1. CrFeSb4 (P2/m): DFT (r2SCAN) calculated E$_{gap}$ 0.00 eV
2. C$_{3}$Ge$_{2}$S$_{3}$SiZn$_{3}$ (P31m): DFT (r2SCAN) calculated E$_{gap}$ 1.81 eV
3. RuIr8 (I4/mmm), (110) surface, 17.2 Å film: HISS calculated E$_{gap}$ 0.00 eV
4. AlAu$_{3}$CuGa$_{3}$Zr$_{4}$ (R3m): hybrid DFT (HSE06) calculated E$_{gap}$ 0.28 eV
5. Al$_{3}$Mg$_{3}$RhSi$_{2}$ (P$\bar{6}$2m), (10$\bar{1}$0) surface plane, thickness t = 11.6 Å: DFT (r2SCAN) calculated E$_{gap}$ 0.00 eV
6. Ru2CoCuAl2 (P4/mmm): DFT-PBEsol calculated E$_{gap}$ 0.00 eV
7. CsH$_{2}$KPd (I4mm), (110) surface plane, thickness t = 6.0 Å: DFT (r2SCAN) calculated E$_{gap}$ 1.68 eV
8. GaIr$_{2}$Ni$_{5}$ (Fmmm), (110) surface plane, thickness t = 6.3 Å: HSE12s calculated E$_{gap}$ 0.00 eV
9. AgCu$_{2}$Sn$_{3}$ (R$\bar{3}$c): hybrid DFT (HSE06) calculated E$_{gap}$ 0.00 eV
10. GeBi2Se4 (R3m), sheet, 1 layer: hybrid DFT (HSE06) calculated E$_{gap}$ 0.38 eV
11. BaMnF4 (Cmc21), (010) surface, 7.5 Å film: HSEsol (remark: not the ground state) calculated E$_{gap}$ 4.46 eV
12. ordered Cd$_{0.5}$Zn$_{0.5}$S (Cm), (010) surface plane, thickness t = 5.9 Å: HISS calculated E$_{gap}$ 3.49 eV